DFT results

TaAl$_3$ (tantalum trialuminide) (Cmmm), Hf incorporated on the Ta sublattice ($\mathrm{Hf_{Ta}}$), 1 in 9 by r²SCAN -> average DOS within approximately ±0.4 eV of the Fermi level 0.445 states/eV per atom